TiMnNiAl in F-43m was studied in PBEsol+SOC, where its theoretical bandgap equals 0.00 eV.